Task: estimate the HSE06-D3(BJ)//r2SCAN+rVV10 result for the reaction Ge-O-H* + GaMe3 → Ge-O-GaMe2* + CH4 (next cycle's ligand exchange; following O-H* + GeCl4 → O-GeCl3* + HCl and then O-GeCl3* + H2O → O-GeCl2(OH)* + HCl and then O-GeCl2(OH)* + H2O → O-GeCl(OH)2* + HCl and then O-GeCl(OH)2* + H2O → O-Ge(OH)3* + HCl; the grafted Ge is bonded to one O of the surface) on α-cristobalite SiO₂(101) surface with 4.9 single silanol groups/nm² (simulation cell of area 1.63 nm²) (remark: r2SCAN+rVV10 missed its lab check on barriers).
Answer: activation energy from the adsorbed state 0.78 eV, barrier height measured from the separated reactants -0.05 eV, backward activation energy from the adsorbed product complex 1.51 eV and overall ΔE‡ including the desorption step (greatest rise from any state to any that follows it) 0.78 eV

Task: estimate the r2SCAN+rVV10 result for the reaction Ge-H* + SiH2(NEt2)2 → Ge-SiH2(NEt2)* + HNEt2 (ligand exchange on a hydrogen-ended surface) on Ge(100)-(2×1), with one H on each dimer atom (1.28 nm² cell) (remark: not checked against measurements; a lower path may exist).
Answer: activation energy from the adsorbed state 0.60 eV, ETS − E(separated reactants) -0.03 eV, backward barrier from the adsorbed products 0.34 eV and Ea,overall incl. desorption (largest energy increase from any state to a later one) 0.60 eV